With r2SCAN, we obtain for strontium aluminum germanide (Sr<sub>3</sub>Al<sub>2</sub>Ge<sub>4</sub>) in #12 a mean Bader charge (Sr) of 1.35 e, a mean Bader charge (Al) of 1.51 e and a mean Bader charge (Ge) of -1.76 e. Calculations on Fe8 O12 Si1 in #11 with r²SCAN+U yield a mean Bader charge (Fe) of 1.68 e, a mean Bader charge (Si) of 3.30 e and a mean Bader charge (O) of -1.39 e. Calculations on strontium iridium germanide (SrIrGe) in #129 with r²SCAN+rVV10 yield a mean Bader charge (Sr) of 1.24 e, a mean Bader charge (Ir) of -0.86 e and a mean Bader charge (Ge) of -0.37 e. Calculations on Ra<sub>2</sub>BiCmO<sub>6</sub> in #12 with r2SCAN yield a mean Bader charge (Ra) of 1.62 e, a mean Bader charge (Bi) of 2.52 e, a mean Bader charge (Cm) of 2.10 e and a mean Bader charge (O) of -1.31 e. With r²SCAN+rVV10, we obtain for thallium terbium selenide (TlTbSe<sub>2</sub>) in #166 a mean Bader charge (Tl) of 0.58 e, a mean Bader charge (Tb) of 1.87 e and a mean Bader charge (Se) of -1.22 e. Calculations on magnesium manganese tin oxide (Mg<sub>2</sub>MnSnO<sub>6</sub>) in #146 with r²SCAN+U yield a mean Bader charge (Mg) of 1.76 e, a mean Bader charge (Mn) of 2.04 e, a mean Bader charge (Sn) of 2.54 e and a mean Bader charge (O) of -1.35 e. With r2SCAN, we obtain for intermetallic Zr<sub>2</sub>Ni<sub>9</sub>Cu in #123 a mean Bader charge (Zr) of 1.56 e, a mean Bader charge (Ni) of -0.35 e and a mean Bader charge (Cu) of 0.02 e. With r²SCAN+U, we obtain for B1 Ca1 H3 Ni1 O10 P2 in #15 a mean Bader charge (Ca) of 1.68 e, a mean Bader charge (Ni) of 1.44 e, a mean Bader charge (H) of 0.63 e, a mean Bader charge (B) of 2.45 e, a mean Bader charge (P) of 3.88 e and a mean Bader charge (O) of -1.52 e. With r2SCAN, we obtain for La2NiRh3Sb4 in P-4m2 a mean Bader charge (La) of 1.59 e, a mean Bader charge (Ni) of -0.27 e, a mean Bader charge (Rh) of -0.90 e and a mean Bader charge (Sb) of -0.05 e. With r2SCAN, we obtain for tantalum iron boride (TaFe<sub>2</sub>B<sub>2</sub>) in #11 a mean Bader charge (Ta) of 1.51 e, a mean Bader charge (Fe) of 0.03 e and a mean Bader charge (B) of -0.79 e. Calculations on Cs4AgI2Cl in P2/m with r²SCAN+rVV10 yield a mean Bader charge (Cs) of 0.80 e, a mean Bader charge (Ag) of -0.71 e, a mean Bader charge (I) of -0.81 e and a mean Bader charge (Cl) of -0.87 e. Calculations on hafnium zirconium titanium nitride (Hf<sub>3</sub>Zr<sub>3</sub>TiN<sub>8</sub>) in #166 with r2SCAN yield a mean Bader charge (Hf) of 2.22 e, a mean Bader charge (Zr) of 2.09 e, a mean Bader charge (Ti) of 1.98 e and a mean Bader charge (N) of -1.86 e. With r²SCAN+rVV10, we obtain for Pb3 S1 Se2 in #71 a mean Bader charge (Pb) of 0.98 e, a mean Bader charge (Se) of -0.95 e and a mean Bader charge (S) of -1.05 e. Calculations on intermetallic Y<sub>3</sub>AuAl<sub>3</sub> in #12 with r2SCAN yield a mean Bader charge (Y) of 1.56 e, a mean Bader charge (Au) of -2.76 e and a mean Bader charge (Al) of -0.64 e. Calculations on La5Ge3F in I4/mcm with r2SCAN yield a mean Bader charge (La) of 1.27 e, a mean Bader charge (Ge) of -1.83 e and a mean Bader charge (F) of -0.88 e. With r2SCAN, we obtain for intermetallic Sc<sub>3</sub>ZrCo<sub>8</sub> in #160 a mean Bader charge (Sc) of 1.47 e, a mean Bader charge (Zr) of 1.40 e and a mean Bader charge (Co) of -0.73 e. Calculations on nickel ruthenium indium boride (Ni<sub>2</sub>RuInB) in #123 with r2SCAN yield a mean Bader charge (Ni) of -0.01 e, a mean Bader charge (Ru) of -0.32 e, a mean Bader charge (In) of 0.67 e and a mean Bader charge (B) of -0.32 e. Calculations on K2Ca3Si3O10 in C2/c with r2SCAN yield a mean Bader charge (K) of 0.84 e, a mean Bader charge (Ca) of 1.63 e, a mean Bader charge (Si) of 3.31 e and a mean Bader charge (O) of -1.65 e. Calculations on Bi1 Cr1 Mo1 Na1 O8 in #82 with r2SCAN yield a mean Bader charge (Na) of 0.91 e, a mean Bader charge (Bi) of 2.17 e, a mean Bader charge (Cr) of 2.21 e, a mean Bader charge (Mo) of 2.75 e and a mean Bader charge (O) of -1.00 e. With r2SCAN, we obtain for intermetallic Mg<sub>5</sub>Ni<sub>2</sub>Ga<sub>12</sub> in #65 a mean Bader charge (Mg) of 1.57 e, a mean Bader charge (Ni) of -0.54 e and a mean Bader charge (Ga) of -0.56 e. Calculations on lead bismuth cadmium oxide (PbBi<sub>2</sub>CdO<sub>6</sub>) in #146 with r2SCAN yield a mean Bader charge (Pb) of 2.06 e, a mean Bader charge (Bi) of 1.92 e, a mean Bader charge (Cd) of 1.32 e and a mean Bader charge (O) of -1.20 e. With r²SCAN+rVV10, we obtain for C<sub>15</sub>H<sub>10</sub>N<sub>4</sub>O<sub>2</sub> in #2 a mean Bader charge (C) of 0.37 e, a mean Bader charge (H) of 0.12 e, a mean Bader charge (O) of -1.22 e and a mean Bader charge (N) of -1.07 e. With r2SCAN, we obtain for intermetallic MoRu in #12 a mean Bader charge (Mo) of 0.51 e and a mean Bader charge (Ru) of -0.51 e. With r2SCAN, we obtain for ruthenium aluminum phosphide (Ru<sub>2</sub>AlP) in #123 a mean Bader charge (Ru) of -0.97 e, a mean Bader charge (Al) of 2.05 e and a mean Bader charge (P) of -0.11 e.